{"compound": "orthorhombic UReB₄ (010) surface", "space_group": "Cmmm", "system": "d_slab = 9.3 Å", "method": "rVV10+SOC", "electron work function [eV]": 3.5}
{"compound": "orthorhombic Ti₂Pt₃Ni₃", "space_group": "Pmmm", "system": "Hf_Ti, substitution level 1/8", "method": "r2SCAN+rVV10", "electronic density of states near the Fermi level (within about 0.4 eV) [states/eV per atom]": 0.485}
{"compound": "orthorhombic Hf₄CN", "space_group": "Cmmm", "method": "MACE-MPA-0 (machine-learned potential)", "lowest zone-centre optic mode frequency (negative when imaginary) [1/cm]": 28.09}
{"compound": "MgMo2Si2", "space_group": "P4/mbm", "system": "(100) surface, 9.9 Å film", "method": "HSE06", "electronic density of states near the Fermi level (within about 0.2 eV) [states/eV per atom]": 0.475}
{"compound": "Nb2PtAl3", "space_group": "P63/mmc", "system": "(10-10) surface, 4.5 Å film", "method": "HSE06", "remark": "doubtful: it includes the strain energy of another functional's geometry", "specific surface energy [J m⁻²]": 2.2}
{"compound": "orthorhombic La₂Cu₂Al₅Ga", "space_group": "Amm2", "method": "r²SCAN", "electronic density of states near the Fermi level (within about 0.4 eV) [states/eV per atom]": 0.278, "G_VRH [GPa]": 59.53, "VRH Young's modulus [GPa]": 145.4, "enthalpy of mixing ΔH_mix from the I4mm end members LaCuGa₃ and LaCuAl₃ [meV atom⁻¹]": -23.08, "Poisson's ratio ν_H in the Hill approximation": 0.221, "polycrystalline P-wave velocity [km s⁻¹]": 5.654}
{"compound": "monoclinic YNiF₅", "space_group": "C2/c", "method": "r2SCAN-L", "remark": "not the ground state", "highest spin magnetic moment among all atomic sites [Bohr magnetons]": 1.746}
{"compound": "Hf3S2SeTe3", "space_group": "Cm", "method": "rVV10", "electronic density of states near the Fermi level (within about 0.4 eV) [states/eV per atom]": 0.205}
{"compound": "Mg2Cd2ZnTe5", "space_group": "Cm", "system": "As substituting for Te (site 1 of 5), 1 in 15", "method": "HSE06", "remark": "doubtful: it includes the strain energy of another functional's geometry", "substitution energy E_sub [eV]": 2.3}
{"compound": "trigonal Ga₂Al₂As₃Sb", "space_group": "P3m1", "system": "neutral V_As (next to 1 Al and 3 Ga), cell size N_atoms = 32", "method": "HSE06", "theoretical E_LUMO − E_HOMO [eV]": 0.000}
{"compound": "CaAg2", "space_group": "Imma", "system": "Y substituting for Ca, 1 in 8", "method": "PBEsol", "substitution energy E_sub [eV]": 0.0}
{"compound": "trigonal Ta₄WC₂N₃", "space_group": "P3m1", "system": "Nb_Ta (site 2 of 4), substitution level 1/16", "method": "r²SCAN", "substitution energy E_sub [eV]": 0.0}
{"compound": "tetragonal Pt₆PdNi", "space_group": "P4/mmm", "system": "neutral V_Pt (next to 4 Ni and 8 Pt), cell size N_atoms = 32", "method": "PBEsol+DMFT", "largest screened d-shell local moment in the paramagnetic phase [Bohr magnetons]": 0.548, "highest instantaneous on-site magnetic moment of the d electrons [Bohr magnetons]": 1.064}
{"compound": "orthorhombic Ba₂LaO₃ (001) surface", "space_group": "Immm", "system": "d_slab = 11.5 Å", "method": "r²SCAN", "electron work function [eV]": 2.7}
{"compound": "Hf2TiO6", "space_group": "P42/mnm", "method": "HSE06", "a [angstrom]": 4.751, "c-axis length [angstrom]": 9.397, "density [g cm⁻³]": 7.842, "average nearest-neighbor distance ⟨d_NN⟩ [angstrom]": 1.993, "closest atom–atom distance [angstrom]": 1.961}
{"compound": "monoclinic MgZn₇SSe₇", "space_group": "Cm", "system": "neutral Sᵢ, cell size N_atoms = 32", "method": "r2SCAN50", "theoretical largest eigenvalue gap in the neighborhood of the Fermi level [eV]": 4.965, "theoretical E_LUMO − E_HOMO [eV]": 4.965}